Computed values

MgZrZnIn in Pmmm, #47; DFT-r2SCAN; resistivity times mean free path along worst axis 18.7 ×10⁻¹⁶ Ω m²
BaSnSi2O6 in Cmcm, #63; DFT-HSE06; calculated band gap 4.7 eV
Ag14AuAl in Amm2, #38; DFT-r2SCAN; mean Bader basin volume (Ag) 17.3 Å³; mean Bader basin volume (Au) 20.9 Å³; mean Bader basin volume (Al) 11.8 Å³
NpH2F4 in P2/m, #10; r2SCAN+rVV10; mean electron mass 9.50 electron masses
NiIrPt in P4/nmm, #129; DFT-r2SCAN; states at Fermi level with spin-orbit coupling 1.05 per eV per atom; cohesive energy with spin-orbit coupling 5.40 eV/atom
Sc5CoAl4 in P4/mmm; DFT-r2SCAN; calculated band gap 0.0 eV
SrY2AgAu2In3 in Amm2; DFT-r2SCAN; mean Bader basin volume (Sr) 18.2 Å³; mean Bader basin volume (Y) 16.6 Å³; mean Bader basin volume (Ag) 23.4 Å³; mean Bader basin volume (Au) 31.0 Å³; mean Bader basin volume (In) 26.0 Å³
Ga3Ge in Pm-3m, #221; DFT-r2SCAN; permittivity at 633 nm (ε1) -60; permittivity at 633 nm (ε2) 21
Zr2TiNiIr2Al3 in Amm2, #38; DFT-r2SCAN; interband ε2 (3 eV) 17; interband ε2 (5 eV) 10
BaPtTe in P63/mmc, #194; r2SCAN+rVV10; states at Fermi level with spin-orbit coupling 0.08 per eV per atom
RbTiP2O7 in P21/c, #14; r2SCAN+U; energy above hull 0.0 meV/atom; density 3.28 g/cm³
Cr3NiIr4 in I4/mmm, #139; DFT-r2SCAN; nearest neighbours (Cr–Ir) 2.62 Å; nearest neighbours (Ni–Ir) 2.62 Å